Computed values

compound, symmetry, system, method, remark, result
tetragonal Mg5STe4, I-4, -, PET-MAD-S 1.6 (machine-learned potential), -, second-order elastic constant C44 20.89 GPa; Voigt-Reuss-Hill Poisson ratio ν_VRH 0.333; longitudinal wave speed cL in a polycrystal 4.075 km s⁻¹; transverse elastic wave velocity in the polycrystal 2.042 km s⁻¹; Debye temperature ΘD from the average sound velocity 216.7 K
monoclinic Mg2Zn2S3Se, Pm, +0.8% uniaxial strain along [010], DFT-PBEsol, -, atomic volume 21.7 Å³ per atom
triclinic SiGeO4, P1, -, DFT-r2SCAN, -, "wavenumber of the lowest-lying optical phonon at the Brillouin zone centre (negative if imaginary) 64.99 cm⁻¹; one-third of the trace of the high-frequency dielectric tensor 2.640; n_avg (long-wavelength limit, mean over directions) 1.625"
tetragonal hafnium nickel silicide (HfNi2Si2), I4/mmm, -1% uniaxial strain along [001], MS-B86bl, -, density of states within about 0.2 eV of the Fermi energy 0.484 states/eV per atom; elastic strain energy 0.499 meV per atom; stress along the uniaxial loading direction (positive for tension) -1.493 GPa
monoclinic GaAl6P3As4, C2/m, -, DFT-PBEsol, -, a 12.15 Å; b 3.627 Å; cell parameter along the c axis 11.00 Å; density ρ 4.292 g/cm³; mean NN distance 2.536 Å; angle β between the conventional lattice vectors a and c 94.99 °
monoclinic magnesium zinc cadmium sulfide (Mg4ZnCdS6), C2/m, -, PET-OMAD-S (machine-learned potential), -, atomic volume 17.5 Å³ per atom
η-AuSn4, Ccce, -0.8% uniaxial strain along [001], DFT-r2SCAN, -, longest Au–X distance (X = first-shell neighbor) 2.897 Å; mean strain normal to the load axis 0.256 %
Ta2P3, P-6m2, -, DFT-r2SCAN, -, density of states within about 0.2 eV of the Fermi energy 0.612 states/eV per atom; direction-averaged ωp 3.172 eV; in-plane Drude plasma frequency 3.409 eV; Drude plasma energy ħω_p along the c axis 2.634 eV; directionally averaged resistivity–mean free path product 17.36 10⁻¹⁶ Ω m²; basal-plane ρλ 16.42 10⁻¹⁶ Ω m²
Cu2CdSiSTe2Se, Cm, -, PET-OMat-S (machine-learned potential), -, bulk elastic modulus 54 GPa
orthorhombic PdPtGeSi, Pmc21, on the lattice of CoPtGeSi, DFT-r2SCAN, -, λ 0.297; conduction-electron mean free path at 300 K 11.41 nm
cubic Sc-Au-Zn compound ScAuZn2, Fm-3m, -, DFT-PBEsol, -, E_form -0.49 eV/atom
monoclinic scandium copper silver selenide (Sc2CuAgSe4), Cm, -, DFT-r2SCAN, doubtful, conduction-band effective mass 0.89 m₀